Computed values

Q: What does PBEsol give for an aluminum-on-gallium substitution (12-fold site) in UPtGa5 (space group P4/mmm, tetragonal) (10% Al doping) (remark: not the ground state)?
A: The lattice parameter a is 4.298 angstrom, the unit-cell edge length c is 6.712 angstrom, the mean dopant-site bond length (CN = 12) is 2.945 angstrom and the change in cell volume per atom is -0.009 %.

Q: What does r2SCAN give for Bi substituting for Ge (site 1 of 2) in GeS2 (space group Fdd2) (1 in 12)?
A: The lattice parameter a is 11.74 angstrom, the cell length b is 23.14 angstrom, the unit-cell edge length c is 7.164 angstrom, the mean dopant-site bond length (CN = 4) is 2.624 angstrom and the change in cell volume per atom is -3.360 %.

Task: estimate the r2SCAN result for a technetium-on-rhenium substitution in scheelite-type RbReO4 (site fraction 1/8).
Answer: lattice parameter a 5.884 angstrom, unit-cell edge length c 13.01 angstrom, mean dopant-site bond length (CN = 4) 1.715 angstrom and change in cell volume per atom -0.062 %

Task: estimate the r2SCAN result for a titanium-on-lead substitution in PbO2 (space group Pnma, orthorhombic) (site fraction 1/8).
Answer: lattice parameter a 8.007 angstrom, cell length b 3.484 angstrom, unit-cell edge length c 5.591 angstrom, mean dopant-site bond length (CN = 7) 2.107 angstrom and change in cell volume per atom -2.548 %

Q: What does r²SCAN+rVV10 give for MoTe2 (space group P-6m2, hexagonal)?
A: The lattice parameter a is 3.537 angstrom, the unit-cell edge length c is 7.830 angstrom, the density is 6.873 g cm⁻³, the mean nearest-neighbour distance is 2.720 angstrom and the mean layer spacing is 7.830 angstrom.
Measurements on MoTe2 (P63/mmc) find a density of 7.7 g/cm³.

Q: What does r²SCAN+rVV10 give for Au substituting for Mn in CdMnBr4 (space group R-3m) (1 in 4)?
A: The lattice parameter a is 3.922 angstrom, the unit-cell edge length c is 37.69 angstrom, the mean dopant-site bond length (CN = 6) is 2.781 angstrom and the change in cell volume per atom is 0.851 %.

Task: estimate the r2SCAN result for CsRb2Ag3Bi2 (space group R-3m, rhombohedral).
Answer: lattice parameter a 6.520 angstrom and unit-cell edge length c 23.54 angstrom

Task: estimate the PBEsol result for La3Cu4Al4 (space group I-43m).
Answer: lattice parameter a 7.591 angstrom, density 5.913 g cm⁻³, mean nearest-neighbour distance 2.576 angstrom and mean Al–neighbor distance (4 nearest neighbors) 2.516 angstrom

Task: estimate the r2SCAN result for CaScBi2 (space group R-3m, rhombohedral).
Answer: lattice parameter a 4.365 angstrom and unit-cell edge length c 22.18 angstrom

Q: What does r²SCAN+D3(BJ) give for InGeTe (space group R-3m, rhombohedral)?
A: The lattice parameter a is 4.200 angstrom and the unit-cell edge length c is 36.77 angstrom.

Q: What does r2SCAN give for TiCuAl6 (space group P4/mmm)?
A: The lattice parameter a is 3.897 angstrom and the unit-cell edge length c is 7.968 angstrom.

Task: estimate the r2SCAN result for a tin-on-silicon substitution (site 4 of 5) in Ge2Si5C (space group Cm, monoclinic) (site fraction 1/30).
Answer: lattice parameter a 9.272 angstrom, cell length b 3.698 angstrom, unit-cell edge length c 8.947 angstrom, mean dopant-site bond length (CN = 2) 2.353 angstrom and change in cell volume per atom 1.470 %